| compound | symmetry | method | remark | average volume per atom [A^3/atom] |
|---|---|---|---|---|
| PtAuPb₂ | Pmma | PBEsol | doubtful: it relaxed to a cell whose proportions differ from the given one's by over 8% | 22.7 |
| Cu₃Co₄Ru | Cm | PET-OMat-S (machine-learned potential) | - | 11.7 |